α-quartz GeO2 (space group P3121), Be migration by the interstitial mechanism, path: the lowest for long-range travel along one line, charge +2
functional: r²SCAN
remark: not checked against measurements
lowest principal component of the activation elastic dipole tensor, transition state minus the orientation average of the ground state (positive if the crystal expands): -0.7 eV
intermediate principal value of the saddle-point elastic dipole tensor relative to the orientation-averaged ground state (positive = expansive): 0.0 eV
largest principal value of the saddle-point elastic dipole tensor relative to the orientationally averaged ground-state dipole tensor (positive for lattice expansion): 1.6 eV

polar orthorhombic (Pca21) HfO₂ with Ce on 6.25% of the cation sites, (001) film, +1% biaxial strain, Hf₃₀Ce₂O₆₄ SQS cell, homogeneous polarization switching via Pbcm with O crossing the cation planes
functional: LDA
remark: not checked against measurements
activation barrier for ferroelectric switching: 162.3 meV per formula unit
energy of the switched state relative to the initial state, with the dopant sites unchanged: -0.1 meV per formula unit
P_s = ΔP/2 along the c axis: 69.5 μC cm⁻²

a shorted capacitor of polar (Pca21) HfO2 (001) between Mo(110) electrodes, 8 cation planes thick, bcc Mo strained to fit the film, abrupt single-domain model, polarization counted from cubic fluorite, with 1/2 O removed and 1/2 N added for each outermost cation at its top interface, polarized away from the top interface, planes counted from the interface that the polarization points away from
functional: r2SCAN+rVV10
remark: not checked against measurements
Fermi-level density of states of cation layer 1: 0.096 per eV per cation
Fermi-level density of states of cation layer 2: 0.0056 per eV per cation
Fermi-level density of states of cation layer 3: 0.00026 per eV per cation
Fermi-level density of states of cation layer 4: 2e-05 per eV per cation
Fermi-level density of states of cation layer 5: 4.5e-05 per eV per cation
Fermi-level density of states of cation layer 6: 0.00061 per eV per cation

amorphous In-Zn mixed oxide with a molar In-to-Zn ratio of 1:2, O atom (bonded to 2 In and 2 Zn at 1.97 to 2.25 Å), quenched structure 6, no defects
functional: r²SCAN
remark: such values missed their lab check; a learned potential made the glass
¹⁷O QCC (C_Q): 5.52 MHz
asymmetry parameter of the nuclear quadrupole interaction: 0.71

the gas-phase insertion SiCl4 + SiHCl → SiHCl2SiCl3
functional: transition-state theory with Eckart tunneling on PBE0-D3(BJ)//ωB97X-D3(BJ)
remark: the same calculation in ωB97M-V missed its lab check on rates; may be far slower at low pressure
log₁₀[k_∞(100 °C)/(cm³ molec⁻¹ s⁻¹)]: -13.9
log₁₀[k_∞(200 °C)/(cm³ molec⁻¹ s⁻¹)]: -14.0
log₁₀[k_∞(300 °C)/(cm³ molec⁻¹ s⁻¹)]: -13.9
log₁₀[k_∞(400 °C)/(cm³ molec⁻¹ s⁻¹)]: -13.9

the reaction Ru(Me-amd)2(CO)2* → Ru(Me-amd)(CO)2* + Me-amd* on Ru(0001) precovered with 13.2 Al per nm², 1.59 nm² cell, Me-amd: N,N'-dimethylacetamidinate
functional: r2SCAN+rVV10//rev-vdW-DF2
remark: the same calculation in rev-vdW-DF2 missed its lab check on clean surfaces' barriers; the surface itself rearranges; the search may have missed a lower arrangement of the layer; the clean surface was searched harder than the layer; DFT didn't follow the whole path; it binds differently on the clean surface
ΔE_TS relative to the clean surface (gas-phase reference for both): 3.09 eV

single Si adatom on uncoated TiC(100)
functional: r2SCAN+rVV10
nearest-neighbor C distance at the lowest-energy site: 1.78 angstrom
vertical distance above the outermost atom of the clean surface, at the minimum-energy site: 1.79 angstrom
Bader charge at the most stable site: 0.80 e
abs(m_s) of the adatom from Hirshfeld partitioning, lowest-energy adsorption site: 0.00 μ_B

a-Al₂O₃/a-InGa₃Zn₂O₈ stack, Al atom (bonded to 5 O at 1.79 to 2.12 Å; bonded to the added O; 2.7 Å into the amorphous Al2O3 from the interface) at interstitial O (charge 0; 2.9 Å into the amorphous Al2O3 from the interface) in a stack
functional: r2SCAN ΔSCF on HSE06 geometries
remark: atoms' shifts narrowly missed their lab check; one small model of the interface; includes a wider rearrangement of the stack; the frozen core made Al's shifts 12% off in test molecules
Al 2p CLS vs. mean BE inside defect-free a-Al₂O₃: -0.07 eV

gaseous S(OtBu)2, name: bis(tert-butoxo)sulfur
functional: ωB97X-D3(BJ)
ZPVE: 6.940 eV

gaseous NFCl2, name: dichlorofluoroamine
functional: G0W0@ωB97X-D3(BJ)//ωB97X-D3(BJ)
binding energy of occupied level 1, counted from the highest, with levels of like energy grouped: 11.3 eV
binding energy of occupied level 2, counted from the highest, with levels of like energy grouped: 12.3 eV
binding energy of occupied level 3, counted from the highest, with levels of like energy grouped: 12.8 eV
binding energy of occupied level 4, counted from the highest, with levels of like energy grouped: 13.3 eV
binding energy of occupied level 5, counted from the highest, with levels of like energy grouped: 14.6 eV
binding energy of occupied level 6, counted from the highest, with levels of like energy grouped: 15.2 eV

HfC (space group Fm-3m), Fe migration by the vacancy mechanism, on C's site, paired with a vacancy of C
functional: RPBE on r2SCAN geometries
transition-state iron magnetic moment: 1.46 μ_B

S on Si's site near the interface of SiO2 on Si(001) (model 3), 3.7 Å into the Si from interface 1
functional: HSE06
remark: one site in one model; shallow levels aren't counted
thermodynamically stable charge state with the Fermi level at the Si valence band maximum: 1 e
defect charge state with the Fermi level at the Si conduction band edge: 0.00 e

SiHI₂* → SiI₂* + H* on Si-terminated Mo₃Si(110) with 11.8 Si/nm² preadsorbed, 1.35 nm² surface supercell
functional: RPBE//rev-vdW-DF2
remark: not checked against measurements; the surface itself rearranges; an adsorbed state may be short-lived
surface reaction energy ΔE, each adsorbate in its own cell: -0.19 eV

OsAl (space group Pm-3m), Na on Al's site
functional: optB86b-vdW on r2SCAN geometries
remark: not checked against measurements
heat of solution of sodium (references: bulk Na and bulk Al): 4.56 eV

C (space group Fd-3m), B on C's site next to S on C's site, charge 0, spin 1/2, about Cs symmetry, nucleus: C with 3 C at 1.52 to 1.54 Å and 1 B at 1.55 Å, 2.53 Å from the atom with the most spin
functional: HSE06
carbon-13 contact hyperfine coupling: 21.5 MHz
dipolar part of the ¹³C hyperfine interaction, (A∥ − A_iso)/2: 1.49 MHz
Voronoi spin population of the atom: 0.024 electrons
s contribution to the site's PAW-sphere spin magnetisation: 0.003 electrons
PAW-sphere p spin population of the atom: 0.007 electrons

loss of Cl from Al(N(CH₃)₂)Cl* forming Al(N(CH₃)₂)* and Cl* over Ni₂Al₃(10-11) (Al-terminated)
functional: rev-vdW-DF2
r(Al···Cl) of the scissile bond in the transition structure: 2.77 angstrom
imaginary frequency of the transition state (magnitude, rigid slab): 34 1/cm
net QTAIM charge on the adsorbate in the transition state: -1.25 e
zero-point energy contribution to the forward activation barrier: -0.03 eV

the aqueous cleavage of the Si-O bond of Si(CH3)2-O in the ring Si(CH3)2O(SiH2O) (a cluster model of a low-k organosilicate) by acid hydrolysis with H3O⁺, 3 further explicit waters, etchant at 1 mol/L, associative path
functional: DLPNO-CCSD(T)/CBS//B3LYP-D4 plus ωB97M-V/SMD solvation
remark: this method missed its lab check; probably too high, as the hydronium must stay beside the bond
ΔG of the reactant complex vs. separated reactants (25 °C): 39.4 kJ/mol
free energy of the Si–O bond-forming transition state TS1 relative to the isolated reactants at 25 °C: 50.7 kJ/mol
free energy ΔG of the reaction intermediate referenced to infinitely separated reactants (adduct, 25 °C): 50.6 kJ/mol
ΔG_TS2 (Si-O breaking + H transfer, T = 25 °C, relative to the free reactants): 53.5 kJ/mol
free energy of the product complex with respect to the isolated reactants at 25 °C: -54.3 kJ/mol

low-cristobalite SiO₂(101) (single-silanol coverage: 4.9 nm⁻²), gain peak (mostly the C-O stretch of CO bonded to Ru; the higher in wavenumber of 2 such) in the infrared difference spectrum (after less before, reacting groups only, field normal to the surface, 20 cm-1 line width) of the step O-Ru(C5H5)(CO)2* + H2O → O-Ru(OH)(CO)2* + CpH (earlier: RuCpEt(CO)2 binds at O-H and loses Et as C2H6), 1.6 nm² supercell
functional: r2SCAN+rVV10
remark: not checked against measurements; the product may have lower forms
IR intensity gain per cell, expressed as a single line of equal peak height: 200 km/mol

amorphous Ga-Zn mixed oxide with a molar Ga-to-Zn ratio of 1:1, O atom (bonded to 2 Ga and 2 Zn at 1.88 to 2.30 Å), quenched structure 4, no defects
functional: r²SCAN
remark: such values missed their lab check; a learned potential made the glass
¹⁷O QCC (C_Q): -2.81 MHz
asymmetry parameter of the nuclear quadrupole interaction: 0.41

hydroxylated wurtzite ZnO(0001), with 5.6 bridging OH per nm², C atom (bonded to 3 H and N; C-N 1.46 Å; one of 4 alike) of intact adsorbed Hf(NMe2)4, coverage 0.92 per nm²
functional: HSE06 ΔSCF on r2SCAN+rVV10 geometries
remark: not checked against measurements; the slab has an unscreened polarization field; a bond of the surface opens
C 1s CLS referenced to C bonded to 3 H and N in free Hf(NMe2)4, average of 8 like atoms: -2.39 eV

clean GaP(110), reaction PH2C(CH3)3(g) → PHC(CH3)3* + H* (dissociative adsorption; PHC(CH3)3 goes to the Ga atom and H to the P atom) at two bonded surface atoms (bare Ga and bare P), 1.25 nm² cell
functional: HSE06-D3(BJ)//r2SCAN+rVV10
remark: not checked against measurements
reactant E_ad (negative for exothermic adsorption): -1.48 eV
relative energy of the product (non-interacting reactants taken as zero): -1.11 eV

pristine Ag(111), band of the rock of CH3 bonded to N (the 2nd highest in wavenumber of 3 such; 2 modes per cell) at the reacting site after the step SiMe3(NMe2) → SiMe3* + NMe2*, 1.2 nm² supercell
functional: r2SCAN+rVV10
remark: such values missed their lab check in r2SCAN+rVV10; the product may have lower forms
intensity-weighted harmonic frequency ΣI_iω_i/ΣI_i: 1104 1/cm
harmonic frequency of the deuterated isotopologue (D replacing H): 871 1/cm

reaction Co(CH₃C(O)CC(CH₃)O)* → Co* + CH₃C(O)CC(CH₃)O* on Co/Si-terminated CoSi₂(110)
functional: rev-vdW-DF2
remark: this method missed its lab check; the barrier may be too low, as DFT didn't follow the whole path
transition-state energy relative to the adsorbed reactant: 0.37 eV

amorphous HfO2 on monolayer WSe2, Hf atom (bonded to 5 O at 2.00 to 2.11 Å; 2.0 Å from the defect's centre; 6.2 Å into the amorphous HfO2 from the interface) at an O vacancy (charge 0; 6.4 Å into the amorphous HfO2 from the interface) in a stack
functional: HSE06 ΔSCF on HSE06+D3(BJ) geometries
remark: atoms' shifts narrowly missed their lab check; one small model of the interface; the frozen core made Hf's shifts 21% too large in test molecules
ΔBE (Hf 4f, same atom, with defect minus without): -0.43 eV

wurtzite GaN (space group P63mc), Cd on Ga's site next to Cd on Ga's site, in its lowest form at each charge
functional: r²SCAN
remark: not checked against measurements
defect relaxation volume for q = 0: 16.2 Å³
strain derivative of the formation energy in charge state 0 under tensile biaxial strain in the (001) plane: -305 meV/%
strain sensitivity of the defect formation energy under [100] uniaxial tensile stress, signed minimum over orientations (q = 0): -114 meV/%
strain sensitivity of the defect formation energy under [100] uniaxial tensile stress, signed maximum over orientations (q = 0): -80 meV/%

reaction Ru(acac)2(CO)2* → Ru(acac)2(CO)* + CO* on Al-terminated RuAl(100), acac: acetylacetonate
functional: harmonic transition-state theory on r2SCAN+rVV10//rev-vdW-DF2
remark: the same calculation in rev-vdW-DF2 missed its lab check on barriers; the barrier may be far too high, as the path may not begin at the reactant's lowest pose
decadic logarithm of the forward rate coefficient in s⁻¹ at 200 °C: -13.1
decadic logarithm of the forward rate coefficient in s⁻¹ at 300 °C: -8.6
decadic logarithm of the forward rate coefficient in s⁻¹ at 400 °C: -5.5

gaseous SnI, name: tin monoiodide
functional: G0W0@ωB97X-D3(BJ)//ωB97X-D3(BJ)
remark: not checked against measurements
binding energy of occupied level 1, counted from the highest, with levels of like energy grouped: 7.0 eV
binding energy of occupied level 2, counted from the highest, with levels of like energy grouped: 9.8 eV
binding energy of occupied level 3, counted from the highest, with levels of like energy grouped: 10.0 eV
binding energy of occupied level 4, counted from the highest, with levels of like energy grouped: 14.1 eV
binding energy of occupied level 5, counted from the highest, with levels of like energy grouped: 14.8 eV
binding energy of occupied level 6, counted from the highest, with levels of like energy grouped: 20.8 eV

amorphous In-Ga mixed oxide with a molar In-to-Ga ratio of 3:1, In atom (bonded to 5 O; 3.51 Å from the defect) at an O vacancy holding two H (charge +2; as one H on metal and a hydroxyl; the missing O was bonded to 2 In and 2 Ga; nearest metals Ga at 1.8 Å, In at 2.4 Å, Ga at 2.4 Å, In at 2.4 Å and Ga at 3.4 Å)
functional: HSE06 on r2SCAN geometries
remark: such values missed their lab check, which had only other elements; a learned potential made the glass
indium-115 quadrupolar coupling C_Q: -260 MHz

amorphous In2O3, In atom (bonded to 6 O; 3.53 Å from the defect) at an O vacancy (charge +2; the missing O was bonded to 3 In; nearest metals In at 2.2 Å, In at 2.4 Å, In at 2.6 Å, In at 3.0 Å and In at 3.4 Å)
functional: r²SCAN
remark: not checked against measurements; a learned potential made the glass; without the cell's charged background, about 0.2 eV higher per unit of positive charge; with the core hole its sign may differ
ΔE_B(In 1s, initial state) with respect to the pristine-film In average: -0.36 eV
ΔE_B(In 1s, initial state) with respect to the same site in the defect-free cell: 0.00 eV

cubic Si (space group Fd-3m, No. 227), calcium interstitial at the Lomer edge dislocation, Burgers vector 1/2⟨110⟩, line along ⟨110⟩, glide plane (001), core structure: 5/7 ring, one defect per 15.4 Å of line
functional: r²SCAN
remark: not checked against measurements; the crystal between the cell's cores is strongly sheared
(+2/0) transition level above the bulk valence band maximum for the defect at the dislocation core: 0.45 eV
(+2/+1) transition level above the bulk valence band maximum for the defect in bulk material: 0.57 eV

diamond-structure Ge (Fd-3m) in which S replaces 0.781% of the atoms (N_S = 3.4×10²⁰ cm⁻³), periodic doping, neutral charge state, lattice vectors held at pristine r2SCAN values, -43m symmetry at the dopant
functional: r²SCAN
remark: not checked against measurements
mean radius R_1 of the first coordination shell of S: 2.537 angstrom
displacement Δr of S relative to the host lattice site: 0.00 angstrom
mean bond distance between the atom to be replaced and its first neighbours in the perfect host crystal: 2.458 angstrom

monoclinic ZrO₂ (space group P2₁/c, No. 14), Tc incorporated on the Zr sublattice, total magnetic moment 2 μB for q = +1 and 3 μB for q = 0
functional: DD-r2SCAN
remark: from an extrapolated curve; such barriers missed their lab check, and real ones can be far lower
classical barrier for electron capture at charge state +1 (configuration-coordinate diagram): 1.29 eV